First-principles data

Within r2SCAN+rVV10, a C atom (in C2H6Al; bonded to 3 H and Al; C-Al 1.95 Å) of the adsorbed product of the step AlMe3 → AlMe2* + Me* on bare InP(110) (coverage 0.68 per nm²) (remark: the product may have lower forms) is found to have an interatomic distance between bonded C and H atoms of 1.09 Å and a vertical distance above the highest heavy atom of the adsorbate-free surface of 2.9 Å.
Within r2SCAN on r2SCAN+rVV10 geometries, a Sn atom (in C6H18SbSi2Sn; bonded to Sb, and to O of the surface) of the adsorbed product of the step O-SnCl* + Sb(SiMe3)3 → O-Sn(Sb(SiMe3)2)* + SiMe3Cl (earlier: SnCl2 binds at O-H and loses Cl as HCl) on (101) face of alpha-cristobalite SiO2 carrying 4.9 hydroxyls per square nanometre as single silanols (adsorbate coverage of 0.61 per nm²) (remark: the product may have lower forms; less sure, as electrons probably drifted into a level that the hole pulls down) is found to have a Q_Bader of Sn (final state, incl. core-hole charge) of 1.14 e and a Bader electron gain ΔN of the adsorbate in response to core ionization (overestimates the transferred charge) of 0.23.
An In atom (bonded to 6 O at 2.07 to 2.43 Å; bonded to the added O; 5.6 Å into the amorphous InGa3Zn2O8 from the other interface) at interstitial O (charge 0; 6.4 Å into the amorphous InGa3Zn2O8 from the interface) in a stack of a-Al2O3/a-InGa3Zn2O8 stack was studied in r2SCAN ΔSCF on HSE06 geometries (remark: atoms' shifts narrowly missed their lab check; one small model of the interface; includes a wider rearrangement of the stack; atoms move off their sites), where its In 3d CLS vs. mean BE inside defect-free a-InGa3Zn2O8 equals 0.24 eV.
Within r2SCAN meta-GGA, Mg/Hf co-doped zinc-blende Al0.75Sc0.25N (2.08% Mg and 2.08% Hf, as fractions of cation sites) (σ = 0, single SQS configuration, Al34Sc12HfMgN48) (remark: not checked against measurements) is found to have a ΔE vs. wurtzite (B4) of 109.5 meV per formula unit.
Within r2SCAN meta-GGA, Al substituting for W at the coincidence interface of tetragonal WSi2(110) with Ti-terminated TiN(111) (one solute atom per 0.71 nm², matched at 4:9 surface cells, rotated by 0.2°, TiN strained by 1.2% and 0.4%) (remark: not checked against measurements; an idealized interface, with no sites tried inside the TiN) is found to have a solute binding energy at the most stable site relative to a substitutional site in bulk WSi2, negative if bound of -2.24 eV.
Within PBEsol + Landauer transport, O at the symmetric Σ11 (113)[1-10] tilt GB in face-centered cubic Al (interstitial solute, areal density 7.56 nm⁻²) (remark: the same calculation in r2SCAN missed its lab check on pure metals' clean boundaries; may not be converged) is found to have an additional specific resistance due to the solute of 0.415 fΩ m², a RA product of 0.705 fΩ m², a mean electron reflectance of 51.6 % and an area-normalized Landauer conductance of 0.7324 ×10¹⁵ S/m².
N2H4 adsorbed at Ru(0001) with 1.9 nm⁻² of pre-adsorbed chd (1.59 nm² cell, chd: 1,3-cyclohexadiene) was studied in r2SCAN+rVV10//rev-vdW-DF2 (remark: the same calculation in rev-vdW-DF2 missed its lab check on clean surfaces), where its adsorption energy E_ads (negative = bound) equals -1.24 eV.
solid Os(C10H22N2)O2 (C10H22N2 has SMILES CC(C)(C)[N-]CC[N-]C(C)(C)C) (molecular crystal, space group Pbcn, 4 formula units per primitive cell) was studied in r2SCAN-D4//rev-vdW-DF2 (remark: the same calculation in rev-vdW-DF2 missed its lab check on differences between like compounds), where its sublimation energy excluding zero-point and thermal contributions equals 110.8 kJ/mol, its Δ_subH at 298 K equals 106.0 kJ/mol and its ΔE_disp (D4 part of the static sublimation energy) equals 63.4 kJ/mol.
Within r2SCAN-D4/SMD//B3LYP-D4 with no outer waters, aqueous [WO3(OH)]⁻ + C3H6O3 ⇌ [WO2(C3H4O3)(OH)(H2O)]⁻ (ligand, in any protonation state: L-lactate) (remark: not checked against measurements, and ωB97M-V/SMD's mean absolute error on binding constants is 9.3 log units) is found to have a log K value for the reaction at 25 °C of 6.4.
An O atom (bonded to 3 In and 1 Zn; 3.40 Å from the defect) at interstitial H (charge -1; as H on metal; nearest metals In at 1.9 Å, In at 2.0 Å, Ga at 2.7 Å, In at 3.1 Å and Zn at 3.2 Å) in amorphous mixed oxide of indium, gallium and zinc in the atomic proportions 2:3:1 was studied in LAK on r2SCAN geometries (remark: such values missed their lab check; a learned potential made the glass; usually not the lowest form at this charge; includes a lasting rearrangement of the glass; the sign means little, as η is near 1), where its oxygen-17 quadrupolar coupling C_Q equals -1.84 MHz.
A surface O atom (bonded to 2 Ti, and to Ti of the adsorbate; 1.1 Å below the adsorbate-free surface's top heavy atom) beside the adsorbed product of the step O-TiCl3* + H2O → O-TiCl2(OH)* + HCl (earlier: TiCl4 binds at O-H and loses Cl as HCl) on hydroxylated anatase TiO2(001) slab with 4.7 terminally bound OH per nm² of surface (adsorbate coverage of 0.78 per nm²) was studied in PBEsol ΔSCF on r2SCAN+rVV10 geometries (remark: its lab check passed, but had no case like this; the real surface's full reconstruction is left out; the product may have lower forms), where its O 1s BE (vs. E_vac of the adsorbate-free surface, one-point calibration to experiment) equals 536.00 eV and its O 1s core-level shift with respect to the substrate line equals 0.31 eV.
Within harmonic transition-state theory on optB88-vdW//rev-vdW-DF2, the reaction Co(CO)3(NO)* + O* → Co(CO)2(NO)* + CO2* on the Co(0001) surface (remark: the same calculation in rev-vdW-DF2 missed its lab check on barriers; a ligand is bound by another atom than usual; the path's real top is probably higher; only an estimate, as no saddle converged) is found to have a lg(k_rev/s⁻¹) at 300 °C, site-normalised, unit coverages of 6.3.